Crystal, Symmetry, System, Method, Result
Cu2WS4 (copper tungsten sulfide), -, "2D sheet, +2% biaxial strain in its plane", r²SCAN, mean distance to the nearest neighbour 2.262 Å; height between the outermost atoms 2.534 Å; shortest distance from W to its first shell of neighbours 2.233 Å; longest distance from W to its first shell of neighbours 2.233 Å
cubic YAl2 (yttrium dialuminide), Fd-3m, -, LDA, density of states within about 0.2 eV of the Fermi level 0.603 states/eV per atom